Simulation summary

F at the symmetric Σ9 (114)[1-10] tilt GB in Ir (fcc), substitutional at Ir site, 3.19 solute atoms/nm²
functional: r²SCAN
remark: a lower structure may exist
d_min(F-Ir): 2.10 Å
minimum F–F separation: 2.72 Å
q_Bader(F solute): -0.62 e
segregation-induced normal expansion of the grain boundary, relative to the undecorated boundary: 0.01 Å